Calculated properties

[PBE] monoclinic Zr5C2N3 (#12), [010], [100] shear strain component = +5.4%: mean NN distance = 2.258 Å, d_min(N–first shell) = 2.248 Å, maximum first-shell N–neighbour separation r_max = 2.425 Å